Calculated properties

crystal	case	method	remark	result
gas-phase protolytic ligand exchange between IrF6 and (CH3)2NNH2 forming Ir(CH3N(CH3)NH)F5 and HF	-	transition-state theory with Eckart tunneling on ωB97M-V//ωB97X-D3(BJ)	this method missed its lab check on rates; in ωB97M-V at 300 °C it's limited by collisions, so only an upper bound; needs a change of spin, so may be far slower; overstated, as the saddle lies below the reactants; strong spin-orbit coupling is left out	log₁₀ k_∞(100 °C) on the quartet PES (k_∞ in cm³ molecule⁻¹ s⁻¹) -9.5; log₁₀ k_∞(200 °C) on the quartet PES (k_∞ in cm³ molecule⁻¹ s⁻¹) -9.5; log₁₀ k_∞(300 °C) on the quartet PES (k_∞ in cm³ molecule⁻¹ s⁻¹) -9.4; log₁₀ k_∞(400 °C) on the quartet PES (k_∞ in cm³ molecule⁻¹ s⁻¹) -9.4
MoO2Cl2 + SiF4 → MoO2ClF + SiClF3 (gas-phase ligand exchange)	-	transition-state theory with Eckart tunneling on ωB97M-V//ωB97X-D3(BJ)	not checked against measurements	log₁₀[k_∞(100 °C)/(cm³ molec⁻¹ s⁻¹)] -28.7; log₁₀[k_∞(200 °C)/(cm³ molec⁻¹ s⁻¹)] -25.8; log₁₀[k_∞(300 °C)/(cm³ molec⁻¹ s⁻¹)] -23.8; log₁₀[k_∞(400 °C)/(cm³ molec⁻¹ s⁻¹)] -22.4
the gas-phase abstraction Rh(EtCp)(CO)2 + OH → Rh(cyclo[C(CH2CH2)CHCHCHCH])(CO)2 + H2O	-	transition-state theory with Eckart tunneling on PBE0-D3(BJ)//ωB97X-D3(BJ)	not checked against measurements	log₁₀[k_∞(100 °C)/(cm³ molec⁻¹ s⁻¹)] -11.2; log₁₀[k_∞(200 °C)/(cm³ molec⁻¹ s⁻¹)] -11.7; log₁₀[k_∞(300 °C)/(cm³ molec⁻¹ s⁻¹)] -12.0; log₁₀[k_∞(400 °C)/(cm³ molec⁻¹ s⁻¹)] -12.1
gas-phase protolysis Pt(acac)2 + H2O2 → Pt(acac)(OOH) + Hacac	Hacac: acetylacetone (enol), acac: acetylacetonate	transition-state theory with Eckart tunneling on PBE0-D3(BJ)//ωB97X-D3(BJ)	the same calculation in ωB97M-V missed its lab check on rates; in ωB97M-V at 300 °C it's limited by the products' separation, so only an upper bound; part of the path wasn't followed, so the barrier may be higher; a far lower saddle may exist; a second search found a slower path, over a saddle	log₁₀[k_∞(100 °C)/(cm³ molec⁻¹ s⁻¹)] -25.5; log₁₀[k_∞(200 °C)/(cm³ molec⁻¹ s⁻¹)] -21.5; log₁₀[k_∞(300 °C)/(cm³ molec⁻¹ s⁻¹)] -19.0; log₁₀[k_∞(400 °C)/(cm³ molec⁻¹ s⁻¹)] -17.3
the gas-phase ligand exchange SiH2(CH2CH3)(N(CH3)2) + Zn(C2H5)2 → SiH(CH2CH3)2(N(CH3)2) + ZnH(C2H5)	-	transition-state theory with Eckart tunneling on ωB97M-V//ωB97X-D3(BJ)	not checked against measurements	log₁₀[k_∞(100 °C)/(cm³ molec⁻¹ s⁻¹)] -28.5; log₁₀[k_∞(200 °C)/(cm³ molec⁻¹ s⁻¹)] -26.0; log₁₀[k_∞(300 °C)/(cm³ molec⁻¹ s⁻¹)] -24.4; log₁₀[k_∞(400 °C)/(cm³ molec⁻¹ s⁻¹)] -23.2
the gas-phase ligand exchange TaH3I2 + SiH4 → TaH4I + SiH3I	-	transition-state theory with Eckart tunneling on r2SCAN-D4//ωB97X-D3(BJ)	not checked against measurements	log₁₀[k_∞(100 °C)/(cm³ molec⁻¹ s⁻¹)] -25.9; log₁₀[k_∞(200 °C)/(cm³ molec⁻¹ s⁻¹)] -22.2; log₁₀[k_∞(300 °C)/(cm³ molec⁻¹ s⁻¹)] -19.9; log₁₀[k_∞(400 °C)/(cm³ molec⁻¹ s⁻¹)] -18.8
the gas-phase reaction Ru(cyclo[CHCHCHCHN])(EtCp) + SiH(OSiH3)3 → RuH(cyclo[CHCHCHCHN]) + Si(OSiH3)3(cyclo[C(CH2CH3)CHCHCHCH])	second reactant: a molecular model of a hydride; surface modeled: silica	transition-state theory with Eckart tunneling on PBE0-D3(BJ)//ωB97X-D3(BJ)	not checked against measurements; in ωB97M-V at 300 °C it's limited by the products' separation, so only an upper bound	log₁₀[k_∞(100 °C)/(cm³ molec⁻¹ s⁻¹)] -55.5; log₁₀[k_∞(200 °C)/(cm³ molec⁻¹ s⁻¹)] -45.6; log₁₀[k_∞(300 °C)/(cm³ molec⁻¹ s⁻¹)] -39.1; log₁₀[k_∞(400 °C)/(cm³ molec⁻¹ s⁻¹)] -34.6
gas-phase abstraction Ti(CH3)2Cp2 + NH2 → Ti(CH2)(CH3)Cp2 + NH3	-	transition-state theory with Eckart tunneling on PW6B95-D3(BJ)//ωB97X-D3(BJ)	not checked against measurements	log₁₀[k_∞(100 °C)/(cm³ molec⁻¹ s⁻¹)] -14.3; log₁₀[k_∞(200 °C)/(cm³ molec⁻¹ s⁻¹)] -14.1; log₁₀[k_∞(300 °C)/(cm³ molec⁻¹ s⁻¹)] -13.9; log₁₀[k_∞(400 °C)/(cm³ molec⁻¹ s⁻¹)] -13.7
Ti(CH3)Cl3 + SiCl4 → TiCl4 + SiCl3CH3 (gas-phase ligand exchange)	-	transition-state theory with Eckart tunneling on PW6B95-D3(BJ)//ωB97X-D3(BJ)	not checked against measurements	log₁₀[k_∞(100 °C)/(cm³ molec⁻¹ s⁻¹)] -34.1; log₁₀[k_∞(200 °C)/(cm³ molec⁻¹ s⁻¹)] -30.3; log₁₀[k_∞(300 °C)/(cm³ molec⁻¹ s⁻¹)] -27.8; log₁₀[k_∞(400 °C)/(cm³ molec⁻¹ s⁻¹)] -26.0
gas-phase reaction MoO2(acac)2 + cyclo[NHSiH2NHSiH2] → MoO2(NHSiH2NHSiH2OC(CH3)(CHC(O)(CH3)))(acac)	second reactant: a molecular model of a silazane ring of two Si; surface modeled: silicon nitride; acac: acetylacetonate	transition-state theory with Eckart tunneling on ωB97M-V//ωB97X-D3(BJ) (ωB97X-V for some structures)	not checked against measurements; another of the model's groups binds in the highest saddle, which may lie too low; a structure keeps a stray imaginary mode; part of the path wasn't followed, so the barrier may be higher	log₁₀[k_∞(100 °C)/(cm³ molec⁻¹ s⁻¹)] -20.1; log₁₀[k_∞(200 °C)/(cm³ molec⁻¹ s⁻¹)] -19.4; log₁₀[k_∞(300 °C)/(cm³ molec⁻¹ s⁻¹)] -18.8; log₁₀[k_∞(400 °C)/(cm³ molec⁻¹ s⁻¹)] -18.5
gas-phase insertion TaH3Cp2 + SiCl2 → TaH2(SiHCl2)Cp2	-	transition-state theory with Eckart tunneling on PW6B95-D3(BJ)//ωB97X-D3(BJ)	the same calculation in ωB97M-V missed its lab check on rates; overstated, as the saddle lies below the reactants; may be far slower at low pressure	log₁₀[k_∞(100 °C)/(cm³ molec⁻¹ s⁻¹)] -9.6; log₁₀[k_∞(200 °C)/(cm³ molec⁻¹ s⁻¹)] -9.6; log₁₀[k_∞(300 °C)/(cm³ molec⁻¹ s⁻¹)] -9.9; log₁₀[k_∞(400 °C)/(cm³ molec⁻¹ s⁻¹)] -10.6
CrO2Cl + CH3Cl abstraction channel of the gas-phase CrO2Cl2 + CH3 reaction	-	transition-state theory with Eckart tunneling on ωB97M-V//ωB97X-D3(BJ)	not checked against measurements	log₁₀[k_∞(100 °C)/(cm³ molec⁻¹ s⁻¹)] -13.1; log₁₀[k_∞(200 °C)/(cm³ molec⁻¹ s⁻¹)] -12.9; log₁₀[k_∞(300 °C)/(cm³ molec⁻¹ s⁻¹)] -12.7; log₁₀[k_∞(400 °C)/(cm³ molec⁻¹ s⁻¹)] -12.6
the gas-phase oxidative addition IrH(PF3)3 + NH3 → IrH2(NH2)(PF3)3	-	transition-state theory with Eckart tunneling on PW6B95-D3(BJ)//ωB97X-D3(BJ)	the same calculation in ωB97M-V missed its lab check on rates; in ωB97M-V at 300 °C it's limited by the product's own Gibbs energy, so only an upper bound; a species has a lower, rearranged form; needs a change of spin, so may be far slower; may be far slower at low pressure; strong spin-orbit coupling is left out; the path may end in a higher isomer of the product; a species is a high-lying triplet, not what would really form	common logarithm of the limiting high-pressure second-order rate constant in cm³/(molecule·s) at 100 °C via the singlet pathway -46.5; common logarithm of the limiting high-pressure second-order rate constant in cm³/(molecule·s) at 200 °C via the singlet pathway -39.4; common logarithm of the limiting high-pressure second-order rate constant in cm³/(molecule·s) at 300 °C via the singlet pathway -34.7; common logarithm of the limiting high-pressure second-order rate constant in cm³/(molecule·s) at 400 °C via the singlet pathway -31.3
gas-phase protolysis MoH(NH2)Cp2 + NH3 → Mo(NH2)2Cp2 + H2	-	transition-state theory with Eckart tunneling on PBE0-D3(BJ)//ωB97X-D3(BJ)	the same calculation in ωB97M-V missed its lab check on rates	log₁₀[k_∞(100 °C)/(cm³ molec⁻¹ s⁻¹)] -38.1; log₁₀[k_∞(200 °C)/(cm³ molec⁻¹ s⁻¹)] -32.9; log₁₀[k_∞(300 °C)/(cm³ molec⁻¹ s⁻¹)] -29.5; log₁₀[k_∞(400 °C)/(cm³ molec⁻¹ s⁻¹)] -27.0
reaction CpNi(NO)(g) + CH3OH(g) → Ni(CH3O)(NO)(g) + C5H6(g)	-	transition-state theory with Eckart tunneling on PW6B95-D3(BJ)//ωB97X-D3(BJ)	the same calculation in ωB97M-V missed its lab check on rates; spin-contaminated	log₁₀[k_∞(100 °C)/(cm³ molec⁻¹ s⁻¹)] -29.6; log₁₀[k_∞(200 °C)/(cm³ molec⁻¹ s⁻¹)] -26.1; log₁₀[k_∞(300 °C)/(cm³ molec⁻¹ s⁻¹)] -23.8; log₁₀[k_∞(400 °C)/(cm³ molec⁻¹ s⁻¹)] -22.2
the gas-phase protolysis SiBr2F2 + HF → SiBrF3 + HBr	-	transition-state theory with Eckart tunneling on ωB97M-V//ωB97X-D3(BJ)	this method missed its lab check on rates	log₁₀[k_∞(100 °C)/(cm³ molec⁻¹ s⁻¹)] -27.7; log₁₀[k_∞(200 °C)/(cm³ molec⁻¹ s⁻¹)] -24.6; log₁₀[k_∞(300 °C)/(cm³ molec⁻¹ s⁻¹)] -22.6; log₁₀[k_∞(400 °C)/(cm³ molec⁻¹ s⁻¹)] -21.1
oxidative addition IrH(PF3)3(g) + CH3CH2I(g) → IrH(C2H5)I(PF3)3(g)	-	transition-state theory with Eckart tunneling on ωB97M-V//ωB97X-D3(BJ)	this method missed its lab check on rates; may be far slower at low pressure; backside and radical paths weren't searched	log₁₀[k_∞(100 °C)/(cm³ molec⁻¹ s⁻¹)] -26.1; log₁₀[k_∞(200 °C)/(cm³ molec⁻¹ s⁻¹)] -24.1; log₁₀[k_∞(300 °C)/(cm³ molec⁻¹ s⁻¹)] -22.7; log₁₀[k_∞(400 °C)/(cm³ molec⁻¹ s⁻¹)] -21.7
homogeneous gas-phase protolytic reaction between Ta(CH3O)Br4 and CH3OH producing Ta(CH3O)2Br3 and HBr	-	transition-state theory with Eckart tunneling on PBE0-D3(BJ)//ωB97X-D3(BJ)	the same calculation in ωB97M-V missed its lab check on rates; overstated, as the saddle lies below the reactants	log₁₀[k_∞(100 °C)/(cm³ molec⁻¹ s⁻¹)] -14.0; log₁₀[k_∞(200 °C)/(cm³ molec⁻¹ s⁻¹)] -14.2; log₁₀[k_∞(300 °C)/(cm³ molec⁻¹ s⁻¹)] -14.3; log₁₀[k_∞(400 °C)/(cm³ molec⁻¹ s⁻¹)] -14.3
gas-phase reaction MoCp2 + B(OH)(OSiH3)2 → MoH(OB(OSiH3)2)Cp2	second reactant: a molecular model of boron's hydroxyl; surface modeled: silica	transition-state theory with Eckart tunneling on PBE0-D3(BJ)//ωB97X-D3(BJ)	not checked against measurements; needs a change of spin, so may be far slower; another path, which needs no crossing of spins, may set the rate	common logarithm of the limiting high-pressure second-order rate constant in cm³/(molecule·s) at 100 °C via the singlet pathway -21.7; common logarithm of the limiting high-pressure second-order rate constant in cm³/(molecule·s) at 200 °C via the singlet pathway -20.6; common logarithm of the limiting high-pressure second-order rate constant in cm³/(molecule·s) at 300 °C via the singlet pathway -19.9; common logarithm of the limiting high-pressure second-order rate constant in cm³/(molecule·s) at 400 °C via the singlet pathway -19.3
homogeneous gas-phase protolytic reaction between BF2CH3 and HF producing BF3 and CH4	-	transition-state theory with Eckart tunneling on r2SCAN-D4//ωB97X-D3(BJ)	the same calculation in ωB97M-V missed its lab check on rates	log₁₀[k_∞(100 °C)/(cm³ molec⁻¹ s⁻¹)] -25.7; log₁₀[k_∞(200 °C)/(cm³ molec⁻¹ s⁻¹)] -23.3; log₁₀[k_∞(300 °C)/(cm³ molec⁻¹ s⁻¹)] -21.6; log₁₀[k_∞(400 °C)/(cm³ molec⁻¹ s⁻¹)] -20.4
the gas-phase ligand exchange Si(CH2CH3)2(CH3)2 + Zn(C2H5)2 → Si(CH2CH3)3(CH3) + Zn(C2H5)(CH3)	-	transition-state theory with Eckart tunneling on PW6B95-D3(BJ)//ωB97X-D3(BJ)	not checked against measurements	log₁₀[k_∞(100 °C)/(cm³ molec⁻¹ s⁻¹)] -46.0; log₁₀[k_∞(200 °C)/(cm³ molec⁻¹ s⁻¹)] -39.9; log₁₀[k_∞(300 °C)/(cm³ molec⁻¹ s⁻¹)] -35.8; log₁₀[k_∞(400 °C)/(cm³ molec⁻¹ s⁻¹)] -32.9
homogeneous gas-phase protolytic reaction between SiBr4 and (CH3)2NNH2 producing SiBr3NHN(CH3)2 and HBr	-	transition-state theory with Eckart tunneling on r2SCAN-D4//ωB97X-D3(BJ)	the same calculation in ωB97M-V missed its lab check on rates; part of the path wasn't followed, so the barrier may be higher	log₁₀[k_∞(100 °C)/(cm³ molec⁻¹ s⁻¹)] -22.3; log₁₀[k_∞(200 °C)/(cm³ molec⁻¹ s⁻¹)] -20.8; log₁₀[k_∞(300 °C)/(cm³ molec⁻¹ s⁻¹)] -19.9; log₁₀[k_∞(400 °C)/(cm³ molec⁻¹ s⁻¹)] -19.2
gas-phase reaction Mo(N(CH3)2)4 + Si2H6 → MoH(N(CH3)2)3 + CH3N(CH3)SiH2SiH3	-	transition-state theory with Eckart tunneling on ωB97M-V//ωB97X-D3(BJ)	not checked against measurements; needs a change of spin, so may be far slower	common logarithm of the limiting high-pressure second-order rate constant in cm³/(molecule·s) at 100 °C via the singlet pathway -18.7; common logarithm of the limiting high-pressure second-order rate constant in cm³/(molecule·s) at 200 °C via the singlet pathway -18.0; common logarithm of the limiting high-pressure second-order rate constant in cm³/(molecule·s) at 300 °C via the singlet pathway -17.5; common logarithm of the limiting high-pressure second-order rate constant in cm³/(molecule·s) at 400 °C via the singlet pathway -17.1
the gas-phase oxidative addition PtCl2(CO)2 + HBr → PtHBrCl2(CO)2	-	transition-state theory with Eckart tunneling on ωB97M-V//ωB97X-D3(BJ)	this method missed its lab check on rates; may be far slower at low pressure	log₁₀[k_∞(100 °C)/(cm³ molec⁻¹ s⁻¹)] -36.6; log₁₀[k_∞(200 °C)/(cm³ molec⁻¹ s⁻¹)] -31.7; log₁₀[k_∞(300 °C)/(cm³ molec⁻¹ s⁻¹)] -28.5; log₁₀[k_∞(400 °C)/(cm³ molec⁻¹ s⁻¹)] -26.2